Simulation summary

compound, space group, functional, ΔHf [eV atom⁻¹]
TaCN3, R-3, r2SCAN+rVV10, -0.5
Mo3PN4, R3m, r2SCAN+rVV10, -0.6
Mg2Ga2PN5, Cm, r2SCAN+rVV10, -1.0
silver copper bromide AgCuBr2, P-4m2, r2SCAN, -0.4
Co3MnSe4, I4/mmm, r2SCAN+rVV10, -0.3
Ba3Sb2O8, R-3m, HSE06, -2.2
intermetallic Sc2Bi, P4/nmm, r2SCAN+rVV10, -0.7
titanium nickel germanide Ti2NiGe2, Pmc21, r2SCAN, -0.7
erbium nickel scandium oxide ErNi2ScO5, Cmc21, r2SCAN+U, -2.7
niobium phosphide NbP, P-6m2, r2SCAN+rVV10, -1.1
intermetallic MnNiCu2Al4, R-3m, r2SCAN, -0.3
MgIrAs2Se6, P-31m, r2SCAN+rVV10, -0.4
zirconium titanium nitride Zr3TiN5, C2/m, r2SCAN, -1.8
Mg4Si2O7(OH)2·H2O, Cm, r2SCAN+rVV10, -2.5
chromium niobium oxide Cr2NbO6, P42/mnm, r2SCAN+U, -2.5
MgCoSb6, Pn-3, r2SCAN+rVV10, 0.0